First-principles data

Calculations on rhombohedral BST50 (BaSrTi2O6) in R3m (+0.75% equibiaxial strain in (0001)) with rigid-ion Morse (force field) (remark: doubtful) yield a volume per atom of 12.6 Å³/atom.
With DFT-PBEsol, we obtain for K2NiF4-type RuBa2O4 (under uniaxial strain of +2% in the [100] direction) a volume per atom of 14.9 Å³/atom.
Calculations on trigonal Pb2SeTe in P3m1 with DFT-r2SCAN yield a volume per atom of 40.3 Å³/atom.
Calculations on cubic SnSi7 in P-43m (-1% equibiaxial strain in (001)) with DFT (LDA) yield a volume per atom of 21.1 Å³/atom.